DFT results

DFT-PBEsol run on TiCoNi [Imma] (remark: doubtful: the cell and its end members may not have kept one structure) finished: formation energy referenced to the Fd-3m phases of TiCo2 and TiNi2 = 12.23 meV/atom